Computed values

1. α-cristobalite SiO2(101) surface with 4.9 single silanol groups per nm², band of the rock of CH3 bonded to O (2 modes per cell) at the reacting site after the step O-HfCl3* + MeOH → O-HfCl2(OMe)* + HCl (earlier: HfCl4 binds at O-H and loses Cl as HCl), 1.6 nm² surface cell: DFT-PBEsol (remark: not checked against measurements; the product may have lower forms) infrared intensity (per cell, field normal to the surface) 3.5 km/mol